Calculated properties

cubic Ac₂TlIn (space group Fm-3m) by r2SCAN -> ΔHf -0.52 eV atom⁻¹
cubic Hf₃Al₂N (space group P4₁32) by r2SCAN -> ΔHf -0.91 eV atom⁻¹